Computed values

At the RPBE level, diffusion of the Cu vacancy along the (112)[1-10] symmetric tilt grain boundary in θ-CuAl2 (remark: not checked against measurements) shows an E_segr vs the same defect in bulk CuAl2 (<0 = bound) of -0.69 eV.